{"formula": "3C-SiC", "sg": "#216", "case": "potassium-for-silicon substitution, charge +1, 2 unpaired electrons", "xc": "DFT-PBEsol", "remark": "one k-point may split these falsely by several percent", "on-site force constant of K along the softest direction [eV/Å²]": 7.1, "on-site force constant of K along the intermediate principal axis [eV/Å²]": 8.5, "on-site IFC of K (stiffest axis) [eV/Å²]": 10.0}